DFT results

[MACE-MPA-0+D3(BJ) (machine-learned potential)] 1T-hafnium(IV) selenide, -1.5% biaxial strain in the (0001) plane (remark: without LO-TO splitting): highest-frequency Γ mode without LO–TO splitting = 220 cm⁻¹
[PET-OMat-S (machine-learned potential)] AlGe2TaO6 (Fm-3m), at 7.5 GPa: volume per atom = 11.1 A^3/atom
[GGA-PBE] Ta2Mo3Co3 (Amm2), at 5 GPa: unit-cell parameter a = 4.354 Å, b lattice parameter = 5.186 Å, unit-cell parameter c = 10.09 Å, D_calc = 12.05 g cm⁻³, mean NN distance = 2.568 Å, shortest bond length from Co to its first coordination sphere = 2.560 Å
[GGA-PBEsol] Sn2GeSiO8 (C2), -1.5% uniaxial strain along [100]: unit-cell parameter a = 6.909 Å, b lattice parameter = 7.026 Å, unit-cell parameter c = 7.693 Å, D_calc = 4.145 g cm⁻³, mean NN distance = 1.742 Å, shortest bond length from O to its first coordination sphere = 1.639 Å